With HSE06, we obtain for Au1 La1 Se3 Sr1 (space group P2_1/m) a calculated band gap of 1.0 eV.

With r2SCAN, we obtain for Al2 Pt5 Y1 (space group I4/mmm) a field gradient Vzz (Y) of 0.07 ×10²¹ V/m², a field gradient's asymmetry (Y) of 0.00, a field gradient Vzz (Al) of -0.47 ×10²¹ V/m², a field gradient's asymmetry (Al) of 0.00, a quadrupole coupling size (Al) of 1.68 MHz and a highest NQR line (Al) of 0.504 MHz.